{"compound": "Cu₂InSe₂S", "space_group": "Cc", "method": "r²SCAN", "worst-axis ρ0λ [×10⁻¹⁶ Ω m²]": 33.9}